First-principles data

crystal, symmetry, system, method, remark, result
Er2O2Se, P-3m1, -, HSE06, -, magnetic moment 1.20 μB per atom
In3ZnGa11P15, P1, -, r2SCAN, -, lattice constant a 8.754 Å; lattice constant b 8.779 Å; lattice constant c 10.33 Å
NbCu₂, "P6₃/mmc, no. 194", -, HSE06, -, density of states within about 0.4 eV of the Fermi level 0.835 states/eV per atom
Mn₂AlO₆, "P3̄1m, no. 162", -, PBEsol, -, density of states within about 0.2 eV of the Fermi level 0.480 states/eV per atom; spin polarisation near the Fermi level 100 %; shear modulus (Hill average) 122.1 GPa; Young's modulus (Hill average) 309.5 GPa; elastic constant C11 408.4 GPa; elastic constant C12 155.3 GPa
Ni₂In₃, "P3̄m1, no. 164", "Sb atom occupying a Ni lattice site, sublattice concentration 1/12", optPBE-vdW, doubtful, substitution energy 2.21 eV
Hf₅TaAg₂, "P4̄m2, no. 115", -, BEEF-vdW, -, density of states within about 0.4 eV of the Fermi level 0.960 states/eV per atom
Nb₄VC₅, -, "(110)-oriented film, ~9 Å slab cut parallel to {321} of the cubic parent structure, with Ta occupying the outermost Nb sites", HSE06, -, calculated band gap 0.00 eV
4Ha-TaSe₂, -, "P atom occupying a Se lattice site (site 1 of 4), sublattice concentration 1/24", optB88-vdW, -, density of states within about 0.4 eV of the Fermi level 0.669 states/eV per atom
Rb₃CoH₆, "Fm3̄m, no. 225", "neutral vacant Co site, pure-element reservoirs, 40-atom supercell", r2SCAN, doubtful: it includes the strain energy of another functional's geometry, formation energy 4.13 eV
ScSbTe, Pnma, "(001) surface, 14.5 Å film", HSEsol, -, calculated smallest direct gap 0.687 eV
MgRh₄Zn₂In, "P4/mmm, no. 123", -, optB88-vdW, -, density of states within about 0.4 eV of the Fermi level 0.548 states/eV per atom
Sn₂Si₆C₇Ge, "Cm, no. 8", "As atom occupying a C lattice site (site 2 of 7), sublattice concentration 1/14", r2SCAN, -, density of states within about 0.4 eV of the Fermi level 0.104 states/eV per atom
Zr₃IrN, "Cmcm, no. 63", "neutral vacant Zr site (14-fold site), 30-atom supercell", MS0, -, density of states within about 0.4 eV of the Fermi level 0.650 states/eV per atom
Na₃TeF, "Pm3̄m, no. 221", -, PBEsol, -, median energy of the optical transitions 5.164 eV
In8N2As4BiSb, Cm, -, BEEF-vdW, doubtful: it includes the strain energy of another functional's geometry, formation energy 0.14 eV per atom
Hf3Ru4In, C2/m, -, PBEsol, -, calculated band gap 0.00 eV
Ag₇Cu₂, "P3̄m1, no. 164", "Pt atom occupying an Ag lattice site (site 2 of 4), sublattice concentration 1/28", PET-MAD-S 1.6 (machine-learned potential), -, substitution energy -0.44 eV
LaMn₄Al₈, "C2/m, no. 12", -, PBEsol+DMFT, not the ground state, largest lasting moment of a d shell in the paramagnet 2.323 μB; largest instantaneous moment of a d shell 2.847 μB
Fe₄Co₃Pd, "I4/mmm, no. 139", -, HSE06, -, magnetic moment 2.30 μB per atom
K2MgH3F, Immm, -, PBEsol, -, bulk modulus 28 GPa
PtIn4, P4/nbm, "(101) surface, 8.5 Å film", r2SCAN, -, work function 4.26 eV
Cs₃BAs₂, "C2/c, no. 15", -, PBEsol, -, formation energy -0.36 eV per atom
Ba₂SrIn, "P4/mmm, no. 123", "Sn atom occupying an In lattice site, doped with 10% tin", r2SCAN, -, density of states within about 0.4 eV of the Fermi level 0.996 states/eV per atom
Sc₂Al₃Ge₂ (100) surface, "C2/m, no. 12", 9.6 Å thick film, HISS, -, density of states within about 0.2 eV of the Fermi level 0.440 states/eV per atom
Zr₅In (010) surface, "Cmmm, no. 65", 20.4 Å thick film, r2SCAN, -, mean distance to the nearest neighbour 3.121 Å; distance between the film's outermost nuclei 18.12 Å; shortest distance between two atoms 3.073 Å
ScZr2ZnN, P4/mmm, -, r2SCAN+D3(BJ), -, density of states within about 0.4 eV of the Fermi level 0.432 states/eV per atom
YAsTe, "P4/nmm, no. 129", "neutral vacant Te site, 48-atom supercell", vdW-DF3-opt2, -, density of states within about 0.4 eV of the Fermi level 0.249 states/eV per atom
Mg₂Zn₅STe₆, "R3m, no. 160", "neutral Zn-on-Mg antisite (next to 1 S and 3 Te), pure-element reservoirs, 42-atom supercell", HSE06, -, formation energy 0.83 eV
beta-PbO₂, "P4₂/mnm, no. 136", "Sr atom occupying a Pb lattice site, sublattice concentration 1/8", HSE06, doubtful: it includes the strain energy of another functional's geometry, substitution energy 0.35 eV
Ag₂Cu, "P3m1, no. 156", "Au atom occupying an Ag lattice site (site 6 of 6), sublattice concentration 1/24", MACE-MPA-0 (machine-learned potential), -, substitution energy -0.26 eV
Au₃CuGa₂ (001) surface, "Pmmn, no. 59", 10.8 Å thick film, r2SCAN, -, surface energy 0.84 J/m²
MoB₃, "R3̄m, no. 166", -, TM, -, density of states within about 0.4 eV of the Fermi level 0.116 states/eV per atom